V_O with added Cl near the a-Al2O3/a-InGaZnO4 interface, 2.0 Å into the amorphous Al2O3 from interface 1 by HISS (remark: one site in one model; shallow levels aren't counted) → stable charge across the gap of amorphous InGaZnO4 1 e
BH3 adsorbed on Mo(110) precovered with 8.9 Cl per nm², 1.12 nm² cell by rev-vdW-DF2 (remark: the layer rearranges into a higher form than its reference, and a lower one may exist) → net Bader charge on the adsorbate -0.65 e, work function change on adsorption -0.04 eV, highest harmonic wavenumber of the adsorbate 2481 cm-1